Simulation summary

compound & space group & system & functional & remark & result \\
\hline
ordered Ga0.75In0.25N & Pmmm, no. 47 & - & PBEsol & doubtful & density of states within about 0.2 eV of the Fermi energy 0.030 states/eV per atom \\
VW3 & Cmmm, no. 65 & +0.5% isotropic strain within the (001) plane & PBE+SOC & - & density of states within about 0.2 eV of the Fermi energy 0.462 states/eV per atom \\
TiNiAl2 & I4/mmm, no. 139 & +1.5% axial strain in the [001] direction & BLYP & - & density of states within about 0.2 eV of the Fermi energy 1.006 states/eV per atom; Fermi velocity averaged over the Fermi surface 2.233 10⁵ m/s; near-EF spin polarization 17.02 %; maximum local spin moment 0.891 μB \\
SrCd & Pm-3m & - & PBE & - & density of states within about 0.2 eV of the Fermi energy 0.720 states/eV per atom; Fermi velocity averaged over the Fermi surface 5.732 10⁵ m/s \\